First-principles data

Q: What does r2SCAN give for the (20-1) surface of Cu2In2SeS3 (C2) (ending in S over In, from the bulk band edges)?
A: The conduction band minimum below the vacuum level is 5.06 eV.

Q: What does HSE06 give for a (0 0 1) slab of monoclinic Sn4(C2O4)(PO4)2 (P2_1/c) (terminated by a half layer of Sn over O, from the bulk band edges)?
A: The IP is 6.32 eV.

Task: estimate the r2SCAN+rVV10 result for a (0 1 0) slab of monoclinic La4MnSe7 (Cm) (terminated by La4MnSe7 over La4MnSe7).
Answer: perpendicular relaxation of the outermost manganese atoms away from the slab's central plane -0.69 Å

Task: estimate the r2SCAN with HSE06 band edges result for the Si_Ga defect in tetragonal ordered GaSb0.5P0.5 (I-42d) (under the most favorable growth conditions for the defect) (remark: further charges may be stable).
Answer: defect formation energy of the +1 charge state for EF at the valence band edge -0.06 eV, defect formation energy of the -1 charge state for EF at the valence band edge 2.95 eV and defect formation energy of the -2 charge state for EF at the valence band edge 5.18 eV